DFT results

With HISS, we obtain for substitutional Se on the O site (SeO) in monoclinic HfO2 (space group P2_1/c) (on O bonded to 3 Hf at 2.08 Å on average, magnetization 0 μB per cell at charge +2 and 1 μB per cell at charge +1) (remark: it has rearranged away from the named sites; one charge is never the lowest (negative U); such values missed their lab check) a luminescence band width at 0 K for capture of an electron by the defect with charge +2 of 0.61 eV.